DFT results

Compound  Symmetry  experiment  Method  Remark  E_f [eV atom⁻¹]
Ag4Cu5  I4/m  -  DFT-r2SCAN  -  0.1
TiAgCu2  Pmm2  -  SevenNet-0 (machine-learned potential)  -  0.1
Nb2NiS4Se2  C2/m  -  HSE06+D3(BJ)  doubtful: it includes the strain energy of another functional's geometry  -1.0
WGeSi2O8  P3  -  DFT-PBEsol  -  -2.0
Sn2Co3  P4/mmm  Sn2Co3 (NiAs type, P63/mmc): formation enthalpy = -56.4 kJ/mol (298 K)  MACE-MPA-0 (machine-learned potential)  -  0.2
Al4Ni3Rh  P4/mmm  -  DFT-r2SCAN  -  -0.8
B3AlSb3As  Pmm2  -  r2SCAN+rVV10  -  0.2
Ga2NiIr2CrTi2  P-4m2  -  BEEF-vdW  -  -0.6
PdTi4  I4/mmm  -  MACE-MPA-0 (machine-learned potential)  -  -0.2
MgTa4C2As  P-6m2  -  DFT-HSE06  -  -0.6
Mo3TiS2Se6  P3m1  -  rev-vdW-DF2  -  -0.8
AgLuO2  P63/mmc  -  DFT-PBEsol  -  -2.3
tetradymite-type Bi2SeTe2  -  formation enthalpy = -112 kJ/mol  DFT (LDA)  -  -0.3
CrLi2NaF6  R-3  -  MS1  doubtful: it includes the strain energy of another functional's geometry  -2.9
Ba6InBiSb  P-6  -  DFT-HSE06  doubtful: it includes the strain energy of another functional's geometry  -0.8
ZnNi2Hf  P4/mmm  -  PET-OMat-S (machine-learned potential)  -  -0.4